{"compound": "Ba2LuFeO6", "space_group": "#225", "method": "LC-ωPBE", "remark": "not the ground state", "bulk elastic modulus [GPa]": 164}
{"compound": "ordered Na0.5Li0.5GaS2", "space_group": "#82", "method": "r2SCAN", "remark": "without LO-TO splitting", "highest phonon wavenumber at q = 0 (without LO–TO splitting) [cm^-1]": 365}
{"compound": "BaAu2O4", "space_group": "I41/a", "system": "-1.2% uniaxial strain along [001]", "method": "PBEsol", "lowest ω_opt(Γ) (< 0 if imaginary) [cm^-1]": 85.00, "mean clamped-ion dielectric constant": 6.249, "mean long-wavelength refractive index": 2.500}
{"compound": "MgScZr2N", "space_group": "#123", "system": "at the lattice parameters of MgScTi2N", "method": "r2SCAN", "mean density of states in a window of roughly ±0.2 eV centred on EF [states/eV per atom]": 0.408, "isotropically averaged Drude plasma energy [eV]": 4.366, "Drude ħω_p (ab-plane component) [eV]": 4.214, "c-axis Drude plasma frequency [eV]": 4.656, "ρ0λ averaged over transport directions [10⁻¹⁶ Ω m²]": 14.14, "resistivity–mean free path product in the basal plane [10⁻¹⁶ Ω m²]": 15.44}
{"compound": "cubic perovskite BaMoO3", "space_group": "Pm-3m", "system": "-1% uniaxial strain along [111]", "method": "LAK", "mean density of states in a window of roughly ±0.2 eV centred on EF [states/eV per atom]": 0.417, "strain energy [meV/atom]": 1.050, "σ (uniaxial, tension positive) [GPa]": -2.352}
{"compound": "Na3Ba2CaP2As", "space_group": "Amm2", "method": "PET-MAD-S 1.6 (machine-learned potential)", "mean atomic volume [Å3/atom]": 27.0}
{"compound": "half-Heusler NbIrSn", "method": "r2SCAN", "mean atomic volume [Å3/atom]": 19.9}
{"compound": "CrTiSi3C5", "space_group": "#156", "method": "LAK", "conduction-band effective mass [m_0]": 0.68}